{"formula": "low-density amorphous InGaZnO4 (5.53 g/cm³)", "case": "O atom (bonded to 3 In and 1 Zn; 3.21 Å from the defect) at an O vacancy with one H 3.2 Å away (charge -1; as H on metal; the missing O was bonded to 3 In and 1 Ga; the metals nearest to the vacant site are Zn at 1.4 Å, In at 1.8 Å, In at 2.3 Å, Ga at 3.0 Å and Ga at 3.5 Å)", "xc": "r²SCAN", "remark": "not checked against measurements; a learned potential made the glass; metals trap two of the electrons, and in HSE06 such forms are almost never as stable as charge +1; includes a lasting rearrangement of the glass; without the cell's charged background, about 0.2 eV higher per unit of positive charge; with the core hole its sign may differ", "initial-state O 1s binding-energy shift (relative to its element's mean in the defect-free film) [eV]": -0.35, "initial-state O 1s binding-energy shift (relative to the same atom without the defect) [eV]": -0.01}
{"formula": "In-Zn-O in the amorphous phase (In:Zn at. ratio 1:2)", "case": "O atom (bonded to 2 In and 2 Zn; 3.19 Å from the defect) at interstitial H (charge -1; as a hydroxyl; nearest metals Zn at 2.5 Å, In at 2.8 Å, Zn at 2.9 Å, Zn at 3.1 Å and In at 3.1 Å)", "xc": "r²SCAN", "remark": "not checked against measurements; a learned potential made the glass; it may ionize in a larger cell; metals trap two of the electrons, and in HSE06 such forms are almost never as stable as charge +1; without the cell's charged background, about 0.2 eV higher per unit of positive charge; with the core hole its sign may differ", "initial-state O 1s binding-energy shift (relative to its element's mean in the defect-free film) [eV]": 0.30, "initial-state O 1s binding-energy shift (relative to the same atom without the defect) [eV]": 0.02}
{"formula": "amorphous In-Ga-Zn oxide (In:Ga:Zn = 1:4:1)", "case": "O atom (bonded to 1 In, 2 Ga and 1 Zn; 2.53 Å from the defect) at an O vacancy holding one H (charge -1; as H on metal; the missing O was bonded to 1 In and 2 Ga; nearest metals In at 1.7 Å, Ga at 1.9 Å, Ga at 1.9 Å, Ga at 3.2 Å and Ga at 3.6 Å)", "xc": "r²SCAN", "remark": "not checked against measurements; a learned potential made the glass; metals trap two of the electrons, and in HSE06 such forms are almost never as stable as charge +1; without the cell's charged background, about 0.2 eV higher per unit of positive charge; with the core hole its sign may differ", "initial-state O 1s binding-energy shift (relative to its element's mean in the defect-free film) [eV]": 0.02, "initial-state O 1s binding-energy shift (relative to the same atom without the defect) [eV]": -0.32}
{"formula": "In2O3 (amorphous)", "case": "O atom (bonded to 4 In; 3.51 Å from the defect) at interstitial H (charge +1; as a hydroxyl; nearest metals In at 2.6 Å, In at 2.7 Å, In at 2.7 Å, In at 2.9 Å and In at 2.9 Å)", "xc": "r²SCAN", "remark": "not checked against measurements; a learned potential made the glass; without the cell's charged background, about 0.2 eV higher per unit of positive charge; with the core hole its sign may differ", "initial-state O 1s binding-energy shift (relative to its element's mean in the defect-free film) [eV]": 0.19, "initial-state O 1s binding-energy shift (relative to the same atom without the defect) [eV]": -0.03}
{"formula": "non-crystalline In–Ga–Zn oxide with [In]:[Ga]:[Zn] = 2:1:1", "case": "O atom (bonded to 2 In and 1 Ga; 3.54 Å from the defect) at an O vacancy (charge 0; the missing O was bonded to 2 In, 1 Ga and 1 Zn; nearest metals Ga at 2.2 Å, Zn at 2.2 Å, In at 2.3 Å, In at 2.6 Å and In at 3.0 Å)", "xc": "r²SCAN", "remark": "not checked against measurements; a learned potential made the glass; includes a lasting rearrangement of the glass; with the core hole its sign may differ", "initial-state O 1s binding-energy shift (relative to its element's mean in the defect-free film) [eV]": -0.34, "initial-state O 1s binding-energy shift (relative to the same atom without the defect) [eV]": 0.29}
{"formula": "non-crystalline In–Ga–Zn oxide with [In]:[Ga]:[Zn] = 1:3:6", "case": "O atom (bonded to 2 In and 2 Zn; 2.44 Å from the defect) at interstitial H (charge -1; as a hydroxyl; nearest metals Zn at 2.6 Å, Zn at 2.6 Å, Zn at 2.6 Å, Ga at 2.7 Å and Zn at 2.7 Å)", "xc": "r²SCAN", "remark": "not checked against measurements; a learned potential made the glass; metals trap two of the electrons, and in HSE06 such forms are almost never as stable as charge +1; includes a lasting rearrangement of the glass; without the cell's charged background, about 0.2 eV higher per unit of positive charge; with the core hole its sign may differ", "initial-state O 1s binding-energy shift (relative to its element's mean in the defect-free film) [eV]": 0.16, "initial-state O 1s binding-energy shift (relative to the same atom without the defect) [eV]": 0.52}
{"formula": "In-Ga-O in the amorphous phase (In:Ga at. ratio 1:5)", "case": "O atom (bonded to 3 Ga; 3.13 Å from the defect) at an O vacancy with two H 4.2 and 7.2 Å away (charge +2; as one H on metal and a hydroxyl; the missing O was bonded to 3 Ga; the metals nearest to the vacant site are Ga at 1.9 Å, Ga at 2.2 Å, Ga at 2.3 Å, Ga at 3.0 Å and Ga at 3.0 Å)", "xc": "r²SCAN", "remark": "not checked against measurements; a learned potential made the glass; without the cell's charged background, about 0.2 eV higher per unit of positive charge; with the core hole its sign may differ", "initial-state O 1s binding-energy shift (relative to its element's mean in the defect-free film) [eV]": -0.35, "initial-state O 1s binding-energy shift (relative to the same atom without the defect) [eV]": 0.21}
{"formula": "Ga-Zn-O in the amorphous phase (Ga:Zn at. ratio 1:1)", "case": "O atom (bonded to 3 Ga; 3.62 Å from the defect) at interstitial H (charge +1; as a hydroxyl; nearest metals Ga at 2.4 Å, Zn at 2.4 Å, Ga at 3.0 Å, Zn at 3.1 Å and Zn at 3.5 Å)", "xc": "r²SCAN", "remark": "not checked against measurements; a learned potential made the glass; without the cell's charged background, about 0.2 eV higher per unit of positive charge; with the core hole its sign may differ", "initial-state O 1s binding-energy shift (relative to its element's mean in the defect-free film) [eV]": 0.17, "initial-state O 1s binding-energy shift (relative to the same atom without the defect) [eV]": 0.24}
{"formula": "Ga-Zn-O in the amorphous phase (Ga:Zn at. ratio 2:1)", "case": "O atom (bonded to 2 Ga and 1 Zn; 3.66 Å from the defect) at interstitial H (charge +1; as a hydroxyl; nearest metals Zn at 2.3 Å, Ga at 2.4 Å, Zn at 2.5 Å, Ga at 2.7 Å and Ga at 3.2 Å)", "xc": "r²SCAN", "remark": "not checked against measurements; a learned potential made the glass; includes a lasting rearrangement of the glass; without the cell's charged background, about 0.2 eV higher per unit of positive charge; with the core hole its sign may differ", "initial-state O 1s binding-energy shift (relative to its element's mean in the defect-free film) [eV]": 0.07, "initial-state O 1s binding-energy shift (relative to the same atom without the defect) [eV]": 0.10}
{"formula": "non-crystalline In–Ga–Zn oxide with [In]:[Ga]:[Zn] = 2:1:2", "case": "O atom (bonded to 2 Ga and 1 Zn; 2.75 Å from the defect) at an O vacancy holding one H (charge +1; as H on metal; the missing O was bonded to 1 In, 1 Ga and 1 Zn; nearest metals Ga at 1.7 Å, In at 2.3 Å, Zn at 2.4 Å, In at 3.3 Å and Zn at 3.3 Å)", "xc": "r²SCAN", "remark": "not checked against measurements; a learned potential made the glass; without the cell's charged background, about 0.2 eV higher per unit of positive charge; with the core hole its sign may differ", "initial-state O 1s binding-energy shift (relative to its element's mean in the defect-free film) [eV]": 0.22, "initial-state O 1s binding-energy shift (relative to the same atom without the defect) [eV]": -0.19}
{"formula": "Ga-Zn-O in the amorphous phase (Ga:Zn at. ratio 5:1)", "case": "O atom (bonded to 3 Ga and 1 Zn; 2.51 Å from the defect) at interstitial H (charge -1; as H on metal; nearest metals Ga at 1.6 Å, Zn at 2.2 Å, Zn at 2.8 Å, Ga at 2.9 Å and Ga at 3.0 Å)", "xc": "r²SCAN", "remark": "not checked against measurements; a learned potential made the glass; usually not the lowest form at this charge; without the cell's charged background, about 0.2 eV higher per unit of positive charge; with the core hole its sign may differ", "initial-state O 1s binding-energy shift (relative to its element's mean in the defect-free film) [eV]": -0.14, "initial-state O 1s binding-energy shift (relative to the same atom without the defect) [eV]": 0.04}
{"formula": "amorphous In-Ga-Zn oxide (In:Ga:Zn = 2:3:1)", "case": "O atom (bonded to 1 In, 1 Ga and 2 Zn; 2.80 Å from the defect) at interstitial H (charge -1; as a hydroxyl; nearest metals Ga at 2.4 Å, Zn at 2.6 Å, In at 2.8 Å, Ga at 3.0 Å and Ga at 3.1 Å)", "xc": "r²SCAN", "remark": "not checked against measurements; a learned potential made the glass; metals trap two of the electrons, and in HSE06 such forms are almost never as stable as charge +1; includes a lasting rearrangement of the glass; without the cell's charged background, about 0.2 eV higher per unit of positive charge; with the core hole its sign may differ", "initial-state O 1s binding-energy shift (relative to its element's mean in the defect-free film) [eV]": -0.44, "initial-state O 1s binding-energy shift (relative to the same atom without the defect) [eV]": -0.50}
{"formula": "non-crystalline In–Ga–Zn oxide with [In]:[Ga]:[Zn] = 3:2:1", "case": "O atom (bonded to 2 In and 1 Ga; 3.63 Å from the defect) at an O vacancy (charge +2; the missing O was bonded to 4 In; nearest metals In at 2.2 Å, In at 2.4 Å, In at 2.5 Å, In at 2.5 Å and In at 3.0 Å)", "xc": "r²SCAN", "remark": "not checked against measurements; a learned potential made the glass; without the cell's charged background, about 0.2 eV higher per unit of positive charge; with the core hole its sign may differ", "initial-state O 1s binding-energy shift (relative to its element's mean in the defect-free film) [eV]": -0.57, "initial-state O 1s binding-energy shift (relative to the same atom without the defect) [eV]": 0.23}
{"formula": "In-Zn-O in the amorphous phase (In:Zn at. ratio 5:1)", "case": "O atom (bonded to 3 In and 1 Zn; 2.65 Å from the defect) at interstitial H (charge -1; as a hydroxyl; nearest metals Zn at 2.5 Å, In at 2.6 Å, In at 2.9 Å, In at 2.9 Å and In at 3.0 Å)", "xc": "r²SCAN", "remark": "not checked against measurements; a learned potential made the glass; it may ionize in a larger cell; metals trap two of the electrons, and in HSE06 such forms are almost never as stable as charge +1; without the cell's charged background, about 0.2 eV higher per unit of positive charge; with the core hole its sign may differ", "initial-state O 1s binding-energy shift (relative to its element's mean in the defect-free film) [eV]": 0.00, "initial-state O 1s binding-energy shift (relative to the same atom without the defect) [eV]": -0.35}
{"formula": "In-Zn-O in the amorphous phase (In:Zn at. ratio 2:1)", "case": "O atom (bonded to 4 In; 3.60 Å from the defect) at an O vacancy holding one H (charge +1; as H on metal; the missing O was bonded to 4 In; nearest metals In at 1.9 Å, In at 2.4 Å, In at 2.4 Å, In at 2.8 Å and Zn at 3.5 Å)", "xc": "r²SCAN", "remark": "not checked against measurements; a learned potential made the glass; without the cell's charged background, about 0.2 eV higher per unit of positive charge; with the core hole its sign may differ", "initial-state O 1s binding-energy shift (relative to its element's mean in the defect-free film) [eV]": 0.38, "initial-state O 1s binding-energy shift (relative to the same atom without the defect) [eV]": 0.08}
{"formula": "Ga-Zn-O in the amorphous phase (Ga:Zn at. ratio 1:2)", "case": "O atom (bonded to 3 Ga; 3.35 Å from the defect) at an O vacancy holding two H (charge +2; as one H on metal and a hydroxyl; the missing O was bonded to 1 Ga and 3 Zn; nearest metals Zn at 1.7 Å, Zn at 2.0 Å, Zn at 2.9 Å, Ga at 3.0 Å and Zn at 3.1 Å)", "xc": "r²SCAN", "remark": "not checked against measurements; a learned potential made the glass; includes a lasting rearrangement of the glass; without the cell's charged background, about 0.2 eV higher per unit of positive charge; with the core hole its sign may differ", "initial-state O 1s binding-energy shift (relative to its element's mean in the defect-free film) [eV]": 1.00, "initial-state O 1s binding-energy shift (relative to the same atom without the defect) [eV]": 0.09}
{"formula": "amorphous In-Ga-Zn oxide (In:Ga:Zn = 2:1:3)", "case": "O atom (bonded to 1 In, 1 Ga and 2 Zn; 3.87 Å from the defect) at interstitial H (charge -1; as a hydroxyl; nearest metals Zn at 2.4 Å, Ga at 2.4 Å, In at 2.6 Å, In at 2.8 Å and Zn at 3.0 Å)", "xc": "r²SCAN", "remark": "not checked against measurements; a learned potential made the glass; metals trap two of the electrons, and in HSE06 such forms are almost never as stable as charge +1; without the cell's charged background, about 0.2 eV higher per unit of positive charge; with the core hole its sign may differ", "initial-state O 1s binding-energy shift (relative to its element's mean in the defect-free film) [eV]": 0.09, "initial-state O 1s binding-energy shift (relative to the same atom without the defect) [eV]": -0.02}
{"formula": "amorphous In-Zn oxide (In:Zn = 1:1)", "case": "O atom (neighbours Zn at 1.95 Å (which has 4 O), Zn at 1.96 Å (4 O), In at 2.10 Å (3 O), In at 2.51 Å (5 O); 2.86 Å from the defect) at an O vacancy (charge 0; the missing O was bonded to 1 In and 2 Zn; nearest metals In at 1.2 Å, Zn at 1.8 Å, Zn at 1.8 Å, In at 3.4 Å and Zn at 3.5 Å)", "xc": "r²SCAN", "remark": "not checked against measurements; a learned potential made the glass; with the core hole its sign may differ", "initial-state O 1s binding-energy shift (relative to its element's mean in the defect-free film) [eV]": 0.13, "initial-state O 1s binding-energy shift (relative to the same atom without the defect) [eV]": 0.49}
{"formula": "non-crystalline In–Ga–Zn oxide with [In]:[Ga]:[Zn] = 1:1:2", "case": "O atom (bonded to 1 Ga and 2 Zn; 1.60 Å from the defect) at interstitial H (charge +1; as a hydroxyl; nearest metals Ga at 2.5 Å, In at 2.7 Å, Zn at 2.7 Å, Zn at 2.7 Å and Zn at 2.9 Å)", "xc": "r²SCAN", "remark": "not checked against measurements; a learned potential made the glass; without the cell's charged background, about 0.2 eV higher per unit of positive charge; with the core hole its sign may differ", "initial-state O 1s binding-energy shift (relative to its element's mean in the defect-free film) [eV]": 0.10, "initial-state O 1s binding-energy shift (relative to the same atom without the defect) [eV]": 0.25}
{"formula": "Ga2O3 (amorphous)", "case": "O atom (bonded to 3 Ga; 2.73 Å from the defect) at an O vacancy (charge 0; the missing O was bonded to 3 Ga; nearest metals Ga at 1.6 Å, Ga at 1.7 Å, Ga at 1.8 Å, Ga at 3.2 Å and Ga at 3.4 Å)", "xc": "r²SCAN", "remark": "not checked against measurements; a learned potential made the glass; with the core hole its sign may differ", "initial-state O 1s binding-energy shift (relative to its element's mean in the defect-free film) [eV]": 0.33, "initial-state O 1s binding-energy shift (relative to the same atom without the defect) [eV]": -0.07}
{"formula": "In-Ga-O in the amorphous phase (In:Ga at. ratio 1:1)", "case": "O atom (bonded to 2 In and 1 Ga; 3.39 Å from the defect) at interstitial H (charge -1; as H on metal; nearest metals In at 1.8 Å, In at 2.0 Å, Ga at 3.1 Å, Ga at 3.5 Å and Ga at 3.7 Å)", "xc": "r²SCAN", "remark": "not checked against measurements; a learned potential made the glass; usually not the lowest form at this charge; without the cell's charged background, about 0.2 eV higher per unit of positive charge; with the core hole its sign may differ", "initial-state O 1s binding-energy shift (relative to its element's mean in the defect-free film) [eV]": -0.37, "initial-state O 1s binding-energy shift (relative to the same atom without the defect) [eV]": -0.10}
{"formula": "amorphous In-Ga-Zn oxide (In:Ga:Zn = 1:2:1)", "case": "O atom (bonded to 1 In, 1 Ga and 1 Zn; to 1 In, 2 Ga and 1 Zn without the defect; 3.39 Å from the defect) at interstitial H (charge -1; as H on metal; nearest metals Ga at 1.5 Å, Zn at 2.3 Å, Ga at 3.1 Å, Ga at 3.2 Å and Ga at 3.2 Å)", "xc": "r²SCAN", "remark": "not checked against measurements; a learned potential made the glass; usually not the lowest form at this charge; without the cell's charged background, about 0.2 eV higher per unit of positive charge; with the core hole its sign may differ", "initial-state O 1s binding-energy shift (relative to its element's mean in the defect-free film) [eV]": -0.48, "initial-state O 1s binding-energy shift (relative to the same atom without the defect) [eV]": -0.38}
{"formula": "In-Ga-O in the amorphous phase (In:Ga at. ratio 2:1)", "case": "O atom (bonded to 2 In and 1 Ga; 2.86 Å from the defect) at interstitial H (charge +1; as a hydroxyl; nearest metals Ga at 2.2 Å, Ga at 2.5 Å, In at 2.7 Å, In at 2.8 Å and Ga at 2.8 Å)", "xc": "r²SCAN", "remark": "not checked against measurements; a learned potential made the glass; without the cell's charged background, about 0.2 eV higher per unit of positive charge; with the core hole its sign may differ", "initial-state O 1s binding-energy shift (relative to its element's mean in the defect-free film) [eV]": -0.01, "initial-state O 1s binding-energy shift (relative to the same atom without the defect) [eV]": -0.05}
{"formula": "In-Zn-O in the amorphous phase (In:Zn at. ratio 1:5)", "case": "O atom (bonded to 4 Zn; 3.85 Å from the defect) at interstitial H (charge -1; as a hydroxyl; nearest metals Zn at 2.3 Å, Zn at 2.5 Å, Zn at 2.5 Å, Zn at 2.5 Å and In at 2.8 Å)", "xc": "r²SCAN", "remark": "not checked against measurements; a learned potential made the glass; it may ionize in a larger cell; metals trap two of the electrons, and in HSE06 such forms are almost never as stable as charge +1; includes a lasting rearrangement of the glass; without the cell's charged background, about 0.2 eV higher per unit of positive charge; with the core hole its sign may differ", "initial-state O 1s binding-energy shift (relative to its element's mean in the defect-free film) [eV]": -0.03, "initial-state O 1s binding-energy shift (relative to the same atom without the defect) [eV]": 0.03}